- Ti-Zn-Al compound Ti2ZnAl3 in Cmmm: r²SCAN electron-phonon interaction constant lambda 0.223, electronic MFP λ_e (T = 300 K) 10.40 nm
- Ca-Ag-In compound CaAg2In in P4/mmm: GAM (remark: doubtful) average v_F 7.470 10⁵ m/s